DFT results

DFT (PBEsol) run on PbCdSe2 (R-3m) (remark: doubtful) finished: mean clamped-ion dielectric constant = 16.55, mean κ_lat (T = 300 K) = 1.411 W/(m K), phonon thermal conductivity κ_ph in the plane normal to c at room temperature = 1.330 W/(m K), κ_L along the c axis at room temperature = 1.571 W/(m K), average lattice thermal conductivity of the isotopically pure crystal at room temperature = 1.414 W/(m K), long-wavelength index of refraction (isotropic average) = 4.069
DFT (PBEsol) run on InGaSSe2 (Cc) (remark: doubtful) finished: mean clamped-ion dielectric constant = 7.646, long-wavelength index of refraction (isotropic average) = 2.765